| compound | symmetry | case | theory | result | observed |
|---|---|---|---|---|---|
| zincblende BeSe | - | (110) biaxial strain, ε∥ = +1.6%, ε⊥ = 0 | TASK | calculated VBM–CBM gap 3.97 eV | unstrained BeSe (F-43m): band gap = 4.2 eV |
| In6P5Sb | P3m1 | - | DFT-r2SCAN | cell length a 4.239 Å; cell length c 21.00 Å; crystal density 4.907 g/cm^3; mean distance to the closest neighbouring atom 2.581 Å | - |